{"formula": "orthorhombic Li₂TeO₃", "sg": "Cmc2₁", "xc": "r²SCAN+rVV10", "maximum electromechanical coupling coefficient k_t² [%]": 45.7, "maximum longitudinal piezoelectric coefficient d_33 [pC/N]": 66.0, "maximum longitudinal piezoelectric stress coefficient [C/m2]": 1.51, "highest e31,f of a substrate-clamped film [C/m2]": 1.38, "largest g_33 over all crystal orientations [mV m/N]": 389.9, "maximum energy harvesting figure of merit e31,f²/ε [GPa]": 16.5}
{"formula": "Ba2LaAg5S6", "sg": "C2/m", "xc": "DFT-HSE06", "theoretical smallest direct gap [eV]": 2.43}
{"formula": "tetragonal La₂YbS₄", "sg": "I4̄2d", "xc": "DFT-r2SCAN", "magnetization M [μB/atom]": 0.0}
{"formula": "tetragonal PbC₄O₄", "sg": "I4/mcm", "xc": "r²SCAN+rVV10", "theoretical smallest direct gap [eV]": 2.48}
{"formula": "triclinic WSCl₄", "sg": "P1̄", "xc": "DFT-HSE06", "theoretical smallest direct gap [eV]": 2.81}
{"formula": "rhombohedral NaTlO", "sg": "R3̄m", "xc": "a calculation of effective masses (r²SCAN on HSE06's structure, without spin-orbit coupling)", "hole effective mass in the lightest direction [m₀]": 1.74, "maximum eigenvalue of the hole effective-mass tensor [m₀]": 2.45, "splitting between the top two valence bands at the VBM [eV]": 0.79, "minimum interband spacing to the next-higher band over near-edge electron states [eV]": 3.26, "minimum splitting between the top two valence bands near the VBM [eV]": 0.47, "larger of the average electron and hole effective masses in r2SCAN [m₀]": 2.16}
{"formula": "tetragonal LaBiOSe₂", "sg": "P4/nmm", "xc": "DFT-r2SCAN", "cell volume per atom [Å^3/atom]": 25}
{"formula": "cubic PdPbSb", "sg": "P2₁3", "xc": "DFT-r2SCAN", "magnetization M [μB/atom]": 0.0}
{"formula": "tetragonal YThP₂", "sg": "I4₁/amd", "xc": "DFT-PBEsol", "magnetization M [μB/atom]": 0.0}
{"formula": "hexagonal Ti₆BeTe₂", "sg": "P6̄2m", "xc": "phonons alone in r²SCAN, at 300 K", "electronic mean free path ℓ at T = 300 K calculated with r²SCAN [nm]": 3.4}
{"formula": "hexagonal SrAs", "sg": "P6₃/mmc", "case": "gap: own, wavelength: 589, thickness: 500", "xc": "DFT-r2SCAN", "optical birefringence at 589 nm": 0.464}
{"formula": "ZrBe2", "sg": "P6/mmm", "case": "compare: mixture", "xc": "LDA against the same mixture", "LDA energy relative to the mixture of competing phases [meV/atom]": 57}
{"formula": "monoclinic Te₂IBr", "sg": "C2/m", "xc": "a calculation of effective masses (r²SCAN on HSE06+D3's structure, without spin-orbit coupling)", "⟨m_h*⟩ [m₀]": 1.20, "DOS effective mass of electrons m_de [m₀]": 0.72, "minimum directional electron effective mass [m₀]": 0.19, "heaviest principal electron mass [m₀]": 5.36, "energy separation to the next conduction band at the CBM [eV]": 0.12, "m*_DOS,h [m₀]": 1.99}
{"formula": "monoclinic ScI₂Cl", "sg": "C2/m", "xc": "r²SCAN+rVV10", "magnetization M [μB/atom]": 0.0}
{"formula": "K2ZnSnSe4", "sg": "I-42m", "xc": "DD-r²SCANH with spin-orbit coupling", "theoretical band gap [eV]": 3.2}
{"formula": "hexagonal Zr₃Mo₃SiP₂", "sg": "P6̄2m", "xc": "r²SCAN, from the Fermi surface", "average unscreened plasma frequency [eV]": 2.53}
{"formula": "calcite-type AlBO₃", "xc": "DFT-HSE06", "magnetization M [μB/atom]": 0.0}
{"formula": "rhombohedral Zn₃WO₆", "sg": "R3̄", "xc": "DFT-HSE06", "remark": "without LO-TO splitting", "highest-frequency Γ mode without LO–TO splitting [1/cm]": 875}
{"formula": "β-GaS", "sg": "P6₃/mmc", "xc": "DFT-r2SCAN", "theoretical band gap [eV]": 2.1, "experiment": "band gap = 2.5 eV"}
{"formula": "Si(CN2)2", "sg": "P-4", "xc": "r²SCAN+rVV10", "remark": "without LO-TO splitting", "highest-frequency Γ mode without LO–TO splitting [1/cm]": 2212}
{"formula": "orthorhombic CsOH", "sg": "Cmc2₁", "xc": "G₀W₀@r²SCAN (with r²SCAN's spin-orbit coupling added)", "theoretical direct QP gap (G₀W₀+SOC) [eV]": 6.77, "theoretical direct QP gap minus fundamental QP gap (G_0W_0, SOC included) [eV]": 0.04}
{"formula": "orthorhombic BiMgO₂Cl", "sg": "Cmcm", "xc": "G₀W₀@r²SCAN (with r²SCAN's spin-orbit coupling added)", "theoretical direct QP gap (G₀W₀+SOC) [eV]": 5.37, "theoretical direct QP gap minus fundamental QP gap (G_0W_0, SOC included) [eV]": 0.41}
{"formula": "Cs3IO5", "sg": "Cmcm", "xc": "self-consistent phonons (a learned potential corrected by r²SCAN, on DFT's structure as the potential relaxed it when warm)", "SCPH static frequency of the lowest cell-doubling phonon at 300 K with an r2SCAN-corrected MLIP [1/cm]": -11, "static frequency of the lowest Γ-point optical phonon at 300 K from SCPH with an r2SCAN-corrected potential [1/cm]": 42, "lowest static mode wavenumber in the superlattice at 300 K from SCPH using an r2SCAN-corrected machine-learned force field [1/cm]": -11, "anharmonicity score σ^A at 300 K from SCPH using an r2SCAN-corrected MLIP": 0.28}
{"formula": "tetragonal Mg₂Pd₄Si", "sg": "P4/mmm", "xc": "DFT-r2SCAN", "enthalpy of formation [eV atom⁻¹]": -0.6}